compound & space group & method & shear modulus [GPa] & Young's modulus [GPa] & lab value \\
\hline
rutile-type zirconium oxide & - & GGA-PBEsol & 95 & 247 & ZrO2 (monoclinic, P21/c): shear modulus 96.3 GPa (polycrystal, 298 K); ZrO2 (phase not stated): Young's modulus 207 GPa (ceramic, typical value) \\
SrSbSe2F & #29 & r2SCAN+rVV10 & 13 & 33 & - \\
Ra2BaNiO4 & #129 & r2SCAN+U & 36 & 94 & - \\
TlYNi2O7 & #74 & r2SCAN+U & 103 & 266 & - \\
SiO2 & C2/m & r²SCAN & 50 & 128 & SiO2 (amorphous, vitreous silica): Young's modulus 72 GPa; SiO2 (amorphous, vitreous): shear modulus 31 GPa (298 K) \\
CsI2Cl5 & #4 & r2SCAN+rVV10 & 3.1 & 8.4 & - \\
SnSb5Te4 & I4/mmm & r2SCAN+rVV10 & 13 & 36 & - \\
TiNb2V2O6 & #63 & r2SCAN+U & 133 & 327 & - \\